With r2SCAN+rVV10, we obtain for Sr2PtBr (P21/m) a mean net atomic charge of Sr from Bader analysis of 1.36 e, a mean net atomic charge of Pt from Bader analysis of -1.81 e and a mean net atomic charge of Br from Bader analysis of -0.90 e.
Calculations on Ag2 Ba1 In1 (R-3m, no. 166) with DFT (r2SCAN) yield a mean net atomic charge of Ba from Bader analysis of 1.28 e, a mean net atomic charge of Ag from Bader analysis of -0.56 e and a mean net atomic charge of In from Bader analysis of -0.15 e.
With DFT (r2SCAN), we obtain for Co1 Ga2 Ru1 (P4/mmm, no. 123) a mean net atomic charge of Co from Bader analysis of -0.20 e, a mean net atomic charge of Ru from Bader analysis of -0.72 e and a mean net atomic charge of Ga from Bader analysis of 0.46 e.
With DFT (r2SCAN), we obtain for Bi2 Na4 O5 (P-1, no. 2) a mean net atomic charge of Na from Bader analysis of 0.87 e, a mean net atomic charge of Bi from Bader analysis of 1.60 e and a mean net atomic charge of O from Bader analysis of -1.33 e.
Calculations on Ba1 La2 O5 Zn1 (I4/mcm, no. 140) with DFT (r2SCAN) yield a mean net atomic charge of Ba from Bader analysis of 1.56 e, a mean net atomic charge of La from Bader analysis of 2.07 e, a mean net atomic charge of Zn from Bader analysis of 1.20 e and a mean net atomic charge of O from Bader analysis of -1.38 e.
With r2SCAN+rVV10, we obtain for Cs2 Hg1 I1 (Cmcm, no. 63) a mean net atomic charge of Cs from Bader analysis of 0.72 e, a mean net atomic charge of Hg from Bader analysis of -0.62 e and a mean net atomic charge of I from Bader analysis of -0.82 e.
With DFT (r2SCAN), we obtain for Au6 Ge1 Mg1 (P4/mmm, no. 123) a mean net atomic charge of Mg from Bader analysis of 1.66 e, a mean net atomic charge of Au from Bader analysis of -0.35 e and a mean net atomic charge of Ge from Bader analysis of 0.42 e.
Calculations on C28H28CoN2O6 (P-1, no. 2) with r2SCAN+rVV10 yield a mean net atomic charge of N from Bader analysis of -1.31 e, a mean net atomic charge of H from Bader analysis of 0.06 e, a mean net atomic charge of Co from Bader analysis of 1.48 e, a mean net atomic charge of C from Bader analysis of 0.25 e and a mean net atomic charge of O from Bader analysis of -1.23 e.